Simulation summary

Q: What does r²SCAN give for tetragonal Ni₇AlSn₂As₂ (I4/mmm)?
A: The minimum Ni–As interatomic distance is 2.30 Å, the minimum Ni–Al interatomic distance is 2.50 Å and the minimum Ni–Sn interatomic distance is 2.57 Å.

Q: What does r²SCAN give for ScTiSb (P4/nmm)?
A: The minimum Ti–Sb interatomic distance is 2.87 Å, the nearest-neighbour Ti–Ti distance is 2.87 Å and the minimum Sc–Sb interatomic distance is 2.94 Å.

Q: What does r²SCAN give for TiRh2Pt (P4/mmm)?
A: The minimum Rh–Pt interatomic distance is 2.71 Å and the minimum Ti–Rh interatomic distance is 2.71 Å.

Q: What does r²SCAN give for orthorhombic Na₂DyMoO₄(PO₄) (Ibca)?
A: The minimum P–O interatomic distance is 1.53 Å, the minimum Mo–O interatomic distance is 1.76 Å, the minimum Dy–O interatomic distance is 2.27 Å and the minimum Na–O interatomic distance is 2.27 Å.

Task: estimate the r2SCAN+rVV10 result for tetragonal AgTe₃ (I4/mmm).
Answer: minimum Ag–Te interatomic distance 2.93 Å and nearest-neighbour Te–Te distance 3.02 Å

Q: What does r2SCAN+U+rVV10 give for monoclinic Mn₂P₄O₁₃ (C2/c)?
A: The minimum P–O interatomic distance is 1.48 Å and the minimum Mn–O interatomic distance is 1.88 Å.

Task: estimate the r²SCAN result for hexagonal Ca₅(PO₄)₃ (P6₃/m).
Answer: minimum P–O interatomic distance 1.53 Å and minimum Ca–O interatomic distance 2.32 Å

Q: What does r²SCAN give for YNi5P3 (Cmcm)?
A: The minimum Ni–P interatomic distance is 2.12 Å and the minimum Y–P interatomic distance is 2.99 Å.

Q: What does r²SCAN give for PuIn (P4/mmm)?
A: The nearest-neighbour In–In distance is 3.26 Å and the nearest-neighbour Pu–Pu distance is 3.26 Å.

Q: What does r2SCAN+rVV10 give for rhombohedral Tl₂AtBr (R3̄m)?
A: The minimum Tl–Br interatomic distance is 3.31 Å and the minimum Tl–At interatomic distance is 3.53 Å.

Q: What does r2SCAN+rVV10 give for triclinic C₂₀H₃₀N₂O₆P₂ (P1̄)?
A: The minimum C–H interatomic distance is 1.08 Å, the minimum C–N interatomic distance is 1.33 Å, the nearest-neighbour C–C distance is 1.39 Å, the minimum C–O interatomic distance is 1.46 Å and the minimum P–O interatomic distance is 1.48 Å.

Q: What does r²SCAN give for hexagonal Cr₄GaGeC₂ (P6̄m2)?
A: The minimum Cr–C interatomic distance is 2.01 Å, the minimum Cr–Ge interatomic distance is 2.65 Å and the minimum Cr–Ga interatomic distance is 2.69 Å.